Calculated properties

HSE06 predicts that a complex of Al on the Hf site and F on the O site (Al_Hf–F_O) in ordered Hf₀.₅Zr₀.₅O₂ [Pc, no. 7] (polar orthorhombic phase, Hf and Zr in alternate (001) planes, charge -1, spin 1/2, on the O site with 2 Hf and 1 Zr at a mean 2.11 Å, about C1 symmetry, nucleus: Zr with 7 O at 2.04 to 2.30 Å, 3.55 Å from the atom with the most spin) (remark: not checked against measurements) has a quadrupole coupling eQVzz/h of ⁹¹Zr of 20.6 MHz and a field-gradient asymmetry η of 0.58.